Calculated properties

Task: estimate the PW6B95-D3(BJ)//ωB97X-D3(BJ) result for the reactant complex of the gas-phase oxidative addition Rh(C2H4)Cp + SiH2Cl2 → RhH(SiHCl2)(C2H4)Cp (singlet state) (remark: not checked against measurements).
Answer: enthalpy minus the summed enthalpies of the isolated reactants, all at 298 K -67.4 kJ mol⁻¹

Q: What does ωB97M-V//ωB97X-D3(BJ) give for the reactant complex of the gas-phase insertion Si(CH3)3(N(CH3)2) + SiH2 → CH3N(CH3)Si(CH3)2SiH2CH3 (singlet state) (remark: not checked against measurements)?
A: The enthalpy minus the summed enthalpies of the isolated reactants, all at 298 K is -130.7 kJ mol⁻¹.

Q: What does r²SCAN-D4//ωB97X-D3(BJ) give for the pre-reaction complex of the gas-phase ligand exchange MoO2F2 + BH3 → MoH(O)2F + BH2F (singlet state) (remark: not checked against measurements)?
A: The enthalpy minus the summed enthalpies of the isolated reactants, all at 298 K is -95.8 kJ mol⁻¹.

Q: What does r²SCAN-D4//ωB97X-D3(BJ) give for the reactant complex of the gas-phase reaction Si(CH3)3(NHSi(CH3)3) + Si(OH)(CH3)(OSiH3)2 → Si(CH3)(OSiH3)2(OSi(CH3)3) + Si(CH3)3(NH2) (singlet; second reactant: a molecular model of a silanol beside a methyl; surface modeled: a low-k organosilicate) (remark: not checked against measurements)?
A: The enthalpy minus the summed enthalpies of the isolated reactants, all at 298 K is -43.1 kJ mol⁻¹.

Task: estimate the r²SCAN-D4//ωB97X-D3(BJ) result for an intermediate of the gas-phase insertion RhCl(CO)2 + SiH2 → Rh(SiH2Cl)(CO)2 (singlet, with both the old and the new bonds, off the path) (remark: not checked against measurements).
Answer: enthalpy minus the summed enthalpies of the isolated reactants, all at 298 K -235.6 kJ mol⁻¹

Task: estimate the PBE0-D3(BJ)//ωB97X-D3(BJ) result for the reactant complex of the gas-phase addition MoOCl3 + NH3 → Mo(NH2)(OH)Cl3 (doublet) (remark: not checked against measurements).
Answer: enthalpy minus the summed enthalpies of the isolated reactants, all at 298 K -126.9 kJ mol⁻¹

Q: What does ωB97M-V//ωB97X-D3(BJ) give for the complex of SiCl3CH3 with Al(CH3)2Cl formed when SiCl4 and Al(CH3)3 exchange ligands in the gas phase (singlet state) (remark: not checked against measurements)?
A: The enthalpy minus the summed enthalpies of the isolated reactants, all at 298 K is -134.1 kJ mol⁻¹.

Q: What does r²SCAN-D4//ωB97X-D3(BJ) give for the exit-channel complex of the gas-phase InF3 + H → InF2 + HF abstraction (S = 1/2) (remark: not checked against measurements)?
A: The enthalpy minus the summed enthalpies of the isolated reactants, all at 298 K is -199.2 kJ mol⁻¹.

Q: What does PBE0-D3(BJ)//ωB97X-D3(BJ) give for an intermediate species in the vapor-phase reaction between IrCl(CO)3 and SiH4 that yields Ir(SiH3)(CO)3 and HCl (on the singlet surface, with no reacting bonds present except the existing Ir–Cl and the new Ir–Si) (remark: not checked against measurements)?
A: The enthalpy minus the summed enthalpies of the isolated reactants, all at 298 K is -55.1 kJ mol⁻¹.

Task: estimate the ωB97M-V//ωB97X-D3(BJ) result for the pre-reaction complex of the gas-phase ligand exchange RhCl(CO)2 + Al(C2H5)3 → Rh(C2H5)(CO)2 + Al(C2H5)2Cl (singlet state) (remark: not checked against measurements).
Answer: enthalpy minus the summed enthalpies of the isolated reactants, all at 298 K -141.6 kJ mol⁻¹

Task: estimate the ωB97M-V//ωB97X-D3(BJ) result for an intermediate of the gas-phase reaction Al(CH3CH(CH3)O)(CH3)2 + Si(NH2)4 → Al(CH3)2(NH2) + Si(NH2)3(OCH(CH3)2) (singlet, with both the old and the new bonds; second reactant: a molecular model of an amino group; surface modeled: silicon nitride) (remark: not checked against measurements).
Answer: enthalpy minus the summed enthalpies of the isolated reactants, all at 298 K -86.0 kJ mol⁻¹

Task: estimate the r²SCAN-D4//ωB97X-D3(BJ) result for the product complex of the gas-phase silylation Ni(CH2CHCH2)Cp + SiH2Cl2 → Ni(SiHCl2)Cp + CH3CHCH2 (singlet state) (remark: not checked against measurements).
Answer: enthalpy minus the summed enthalpies of the isolated reactants, all at 298 K -102.5 kJ mol⁻¹